First-principles data

cotunnite HfO2 was studied in HSE06+BSE, where its refractive index at 589 nm including excitonic effects equals 2.347. Experiment gives HfO2 (phase not stated) a refractive index of 1.95 (infrared).